Computed values

- Ba6SrMg5 [Immm]: r2SCAN imaginary part of the dielectric constant due to interband transitions at 0.5 eV 60, imaginary part of the dielectric constant due to interband transitions at 0.75 eV 39, imaginary part of the dielectric constant due to interband transitions at 1 eV 23, imaginary part of the dielectric constant due to interband transitions at 1.25 eV 17, imaginary part of the dielectric constant due to interband transitions at 1.5 eV 13, imaginary part of the dielectric constant due to interband transitions at 2 eV 8.6
- V$_{2}$OF$_{5}$ [P1, triclinic]: r²SCAN+U Bader volume averaged over V sites 7.3 Å^3, Bader volume averaged over O sites 15.0 Å^3, Bader volume averaged over F sites 14.0 Å^3
- YRuSb$_{2}$ (yttrium ruthenium antimonide) [P4/nmm, tetragonal]: r2SCAN imaginary part of the dielectric constant due to interband transitions at 3 eV 9.2, imaginary part of the dielectric constant due to interband transitions at 5 eV 8.6
- VNCl$_{4}$ [P$\bar{1}$, triclinic]: r²SCAN+U+rVV10 bulk modulus B$_{0}$ 14 GPa
- Cu$_{2}$Al$_{6}$O$_{5}$(BO$_{3}$)$_{4}$ [Cm, monoclinic]: r²SCAN shifted to the HSE06 gap zero-frequency electronic refractive index 1.59, high-frequency dielectric constant ε$_{∞}$ 2.53, n at 589 nm 1.61, zero-frequency electronic birefringence Δn(0) 0.045, birefringence at a wavelength of 589 nm 0.053, V-number 49
- intermetallic BaAuAlSn$_{2}$ [I4mm, tetragonal]: r2SCAN imaginary part of the dielectric constant due to interband transitions at 0.5 eV 36, imaginary part of the dielectric constant due to interband transitions at 0.75 eV 27, imaginary part of the dielectric constant due to interband transitions at 1 eV 27, imaginary part of the dielectric constant due to interband transitions at 1.25 eV 20, imaginary part of the dielectric constant due to interband transitions at 1.5 eV 15, imaginary part of the dielectric constant due to interband transitions at 2 eV 17
- Er(SeO$_{3}$)F [P2$_{1}$/c, monoclinic]: HSE06 (remark: 4f levels left out) calculated energy band gap 5.86 eV
- CsMg$_{4}$Sb$_{3}$ (cesium magnesium antimonide) [P4/mmm, tetragonal]: HSE06 calculated minimum direct energy gap 1.57 eV, calculated E$_{g}$^SOC 1.25 eV, calculated min. direct gap (incl. SOC) 1.37 eV
- KCuScF6 [C2]: r2SCAN volume 16.0 Å³/atom
- RbKRuBr$_{6}$ (rubidium potassium ruthenium bromide) [C2, monoclinic]: r²SCAN+rVV10 calculated minimum direct energy gap 0.56 eV
- Rb$_{2}$U$_{3}$PuO$_{12}$ (rubidium uranium plutonium oxide) [R$\bar{3}$m, rhombohedral]: r²SCAN shifted to the HSE06 gap threshold energy for direct absorption of 1 per micrometer 3.30 eV, calculated absorption onset energy minus bandgap 0.09 eV, threshold energy for direct absorption of 10 per micrometer 4.76 eV, 589 nm absorption coefficient due to k-conserving transitions 0.00 per μm, photovoltaic efficiency limit of a 0.5 μm film from direct optical transitions 1.2 %
- CsRbIn$_{2}$Br$_{8}$ (cesium rubidium indium bromide) [I$\bar{4}$, tetragonal]: r²SCAN+rVV10 Bader volume averaged over Cs sites 37.5 Å^3, Bader volume averaged over Rb sites 29.0 Å^3, Bader volume averaged over In sites 18.1 Å^3, Bader volume averaged over Br sites 42.4 Å^3